Calculated properties

We ran PBE+D3(BJ) on HfZrN₂Cl₂ (C2/m, no. 12) and found that its unit cell dimension a is 18.47 angstrom, its length of lattice vector b is 3.585 angstrom, its unit-cell parameter c is 6.210 angstrom, its density ρ is 5.993 g/cc, its mean nearest-neighbour distance is 2.322 angstrom and its interaxial angle β in the conventional cell is 96.44 deg.
When HfGeSi₄N₈ (R3m, no. 160) is calculated with GFN1-xTB (tight binding), the elastic stiffness constant C33 is 373.8 GPa, the elastic stiffness constant C44 is 132.1 GPa, the maximum phonon frequency at Γ (simulation cell) is 736.5 cm-1, the alloy formation enthalpy from the R3m parent compounds GeSi₂N₄ and HfSi₂N₄ is -273.6 meV/atom, the polycrystalline Poisson's ratio ν (Hill average) is 0.219 and the longitudinal sound velocity vl (polycrystalline) is 8.172 km s⁻¹.
When the (110) surface of ZnTe (F-43m) (6.6 Å film) is calculated with PBE0@PBE, the calculated min. direct gap is 3.295 eV. In the lab, bulk ZnTe (sphalerite, F-43m) shows a band gap of 2.25 eV (at Γ).
We ran DFT (PBEsol) on a (101̄0)-oriented trigonal potassium fluorogermanate surface (film thickness 19.5 Å) and found that its E_surf is 0.21 J/m^2.